DFT results

hexagonal Ti2AlN (P63/mmc, hexagonal), interstitial tin (Sn_i) diffusion / r²SCAN (remark: not checked against measurements) / migration barrier (within the (001) plane) 1.24 eV / upper bound on the migration barrier (in all three dimensions) 12.98 eV / solution energy at the highest saddle (against bulk Sn) 3.40 eV
hexagonal molybdenum monocarbide (P-6m2, hexagonal), zinc diffusing by the vacancy mechanism, occupying the C lattice site, associated with a missing C atom / r²SCAN (remark: not checked against measurements; activation energies built on it missed their lab check) / migration barrier (within the (001) plane) 2.17 eV / upper bound on the migration barrier (in all three dimensions) 4.84 eV / top of the highest hop in which the guest moves (above the lowest guest-vacancy pair) 0.94 eV
diffusion of the Al vacancy along the coincidence interface of IrAl(110) with O-terminated α-quartz SiO2(0001), matched at 10:6 surface cells, rotated by 0°, SiO2 strained by 1.4% and -0.6% / r²SCAN (remark: this method missed its lab check; an idealized interface) / migration barrier (along [001]) 2.61 eV / migration barrier (along [1-10]) 2.08 eV / migration barrier in the easiest direction minus the bulk's -0.43 eV / migration barrier in the easiest direction minus the bulk's, plus the segregation energy 1.25 eV
diffusion of the pair of substitutional Si and a vacancy on Cu sites along the (211) twin boundary in θ-CuAl2 / r²SCAN (remark: not checked against measurements; a path might leave an antisite behind; a lower path may exist) / migration barrier (along [01-1]) 1.66 eV / migration barrier (in the plane, perpendicular to [01-1]) 1.66 eV / migration barrier in the easiest direction minus the bulk's 0.60 eV / migration barrier in the easiest direction minus the bulk's, plus the segregation energy 0.07 eV
hexagonal hafnium (P63/mmc, hexagonal), cadmium diffusing by the vacancy mechanism, occupying the Hf lattice site, associated with a missing Hf atom / optB86b-vdW on r2SCAN geometries (remark: not checked against measurements) / migration barrier (within the (001) plane) 0.92 eV / upper bound on the migration barrier (in all three dimensions) 1.02 eV / top of the highest hop in which the guest moves (above the lowest guest-vacancy pair) 0.92 eV / solute-vacancy binding energy (positive if they attract) 0.08 eV
ZrSi2 (Cmcm), Os migration by the vacancy mechanism, on Zr's site, paired with a vacancy of Zr, axes c < a < b / PBEsol on r2SCAN geometries (remark: not checked against measurements; an upper bound; activation energies built on it missed their lab check) / migration barrier (within the (010) plane) 3.52 eV / top of the highest hop in which the guest moves (above the lowest guest-vacancy pair) 2.20 eV
α-quartz germania (P3121, trigonal), interstitial gold (Au_i) diffusion, path: the lowest for long-range travel along one line, charge +1 / GGA-PBEsol (remark: not checked against measurements) / migration barrier 0.64 eV
trigonal Ni2Al3 (P-3m1, trigonal), copper diffusing by the vacancy mechanism, occupying the Al lattice site, associated with a missing Al atom / r²SCAN (remark: not checked against measurements; activation energies built on it missed their lab check) / migration barrier (within the (001) plane) 1.17 eV / upper bound on the migration barrier (in all three dimensions) 1.34 eV / top of the highest hop in which the guest moves (above the lowest guest-vacancy pair) 1.17 eV
diffusion of the pair of substitutional W and a vacancy on Rh sites in bulk CsCl-type RhAl / RPBE (remark: not checked against measurements) / migration barrier 3.51 eV
diffusion of the Ti vacancy along the Σ17 (410)[001] symmetric tilt grain boundary in rock-salt TiN / GGA-PBEsol (remark: not checked against measurements) / migration barrier (along [001]) 3.07 eV / migration barrier (along [1-40]) 3.71 eV / migration barrier in the easiest direction minus the bulk's -0.95 eV / migration barrier in the easiest direction minus the bulk's, plus the segregation energy -1.50 eV
trigonal tantalum hemicarbide (P-3m1, trigonal), interstitial tin (Sn_i) diffusion / RPBE on r2SCAN geometries (remark: not checked against measurements) / migration barrier (within the (001) plane) 2.90 eV / upper bound on the migration barrier (in all three dimensions) 3.67 eV / solution energy at the highest saddle (against bulk Sn) 11.57 eV
hexagonal tantalum diboride (P6/mmm, hexagonal), bismuth diffusing by the vacancy mechanism, occupying the Ta lattice site, associated with a missing Ta atom / optB86b-vdW on r2SCAN geometries (remark: not checked against measurements; activation energies built on it missed their lab check) / migration barrier (within the (001) plane) 5.80 eV / upper bound on the migration barrier (in all three dimensions) 7.44 eV / top of the highest hop in which the guest moves (above the lowest guest-vacancy pair) 2.20 eV
tetragonal TiTaN2 (I41/amd, tetragonal), iron diffusing by the vacancy mechanism, ordered alloy, substitutional on the N site, paired with a N vacancy / optB86b-vdW on r2SCAN geometries (remark: not checked against measurements; activation energies built on it missed their lab check) / migration barrier (along [010]) 2.23 eV / upper bound on the migration barrier (in all three dimensions) 2.30 eV / top of the highest hop in which the guest moves (above the lowest guest-vacancy pair) 1.00 eV
theta-tantalum mononitride, diffusion of tantalum-site tin via tantalum vacancies, path: the lowest for long-range travel / RPBE (remark: not checked against measurements) / migration barrier 3.95 eV
W2C (P-31m), V migration by the vacancy mechanism, on W's site, paired with a vacancy of W / r²SCAN (remark: not checked against measurements; activation energies built on it missed their lab check) / migration barrier (along [001]) 2.56 eV / upper bound on the migration barrier (in all three dimensions) 2.75 eV / top of the highest hop in which the guest moves (above the lowest guest-vacancy pair) 2.14 eV
TiSi (Pnma), Sb migration by the vacancy mechanism, on Si's site, paired with a vacancy of Si, axes b < c < a / PBEsol on r2SCAN geometries (remark: not checked against measurements; activation energies built on it missed their lab check) / migration barrier (along [010]) 3.98 eV / upper bound on the migration barrier (in all three dimensions) 4.03 eV / top of the highest hop in which the guest moves (above the lowest guest-vacancy pair) 0.48 eV
RuSi (Pm-3m), Ta migration by the interstitial mechanism / optB86b-vdW on r2SCAN geometries (remark: not checked against measurements; a lower path may be missing) / migration barrier (in all three dimensions) 2.52 eV / solution energy at the highest saddle (against bulk Ta) 8.98 eV / migration barrier as a true interstitial, never resting on a host atom's site 1.12 eV
orthorhombic dinickel silicide (Pnma, orthorhombic), cobalt diffusing by the vacancy mechanism, Ni-site species + V_Ni pair, cell setting with b < a < c / RPBE on r2SCAN geometries (remark: not checked against measurements; activation energies built on it missed their lab check) / migration barrier (along [010]) 1.17 eV / upper bound on the migration barrier (within the (100) plane) 1.57 eV / upper bound on the migration barrier (in all three dimensions) 1.67 eV / top of the highest hop in which the guest moves (above the lowest guest-vacancy pair) 1.17 eV
orthorhombic iridium monosilicide (Pnma, orthorhombic), interstitial nickel (Ni_i) diffusion, cell setting with b < a < c / RPBE on r2SCAN geometries (remark: not checked against measurements) / migration barrier (along [010]) 1.78 eV / migration barrier (in all three dimensions) 2.29 eV / solution energy at the highest saddle (against bulk Ni) 2.54 eV
tetragonal tungsten disilicide (I4/mmm, tetragonal), osmium diffusing by the vacancy mechanism, occupying the W lattice site, associated with a missing W atom / PBEsol on r2SCAN geometries (remark: not checked against measurements; an upper bound; activation energies built on it missed their lab check) / migration barrier (within the (001) plane) 6.85 eV / upper bound on the migration barrier (in all three dimensions) 8.82 eV / top of the highest hop in which the guest moves (above the lowest guest-vacancy pair) 5.61 eV
cubic trimolybdenum silicide (Pm-3n, cubic), copper diffusing by the vacancy mechanism, occupying the Mo lattice site, associated with a missing Mo atom / r²SCAN (remark: not checked against measurements; an upper bound; activation energies built on it missed their lab check) / migration barrier (in all three dimensions) 2.28 eV / top of the highest hop in which the guest moves (above the lowest guest-vacancy pair) 0.90 eV
cubic niobium metal (Im-3m, cubic), calcium diffusing by the vacancy mechanism, occupying the Nb lattice site, associated with a missing Nb atom / PBEsol on r2SCAN geometries (remark: not checked against measurements) / migration barrier (in all three dimensions) 0.96 eV / top of the highest hop in which the guest moves (above the lowest guest-vacancy pair) 0.04 eV / solute-vacancy binding energy (positive if they attract) 1.02 eV
diffusion of the Ir vacancy in bulk IrAl / r²SCAN (remark: this method missed its lab check) / migration barrier 4.77 eV
diffusion of the pair of substitutional P and a vacancy on Si sites in bulk tetragonal MoSi2 / r²SCAN (remark: this method missed its lab check) / migration barrier 0.86 eV